Calculated properties

At the DD-PBE0 on HSE06 geometries level, H_i–C_i in 4H-silicon carbide (4H polytype, charge 0, spin 1/2, about Cs symmetry, nucleus: C with 4 Si at 1.85 to 1.91 Å, 2.75 Å from the atom with the most spin, mean of 2 alike) shows an isotropic ¹³C hyperfine coupling a of 29.5 MHz, an axial ¹³C hyperfine coupling b (A∥ = a + 2b) of 2.94 MHz and a net spin on the atom (in its Voronoi cell) of 0.030 electrons.